HfWC2 [R-3m] by PET-OMat-S (machine-learned potential) => volume 11.4 Å³ per atom
Na$_3$Ag$_2$F$_5$ [Immm, orthorhombic], -2% uniaxial strain along [001] by PET-MAD-S 1.6 (machine-learned potential) => volume 13.4 Å³ per atom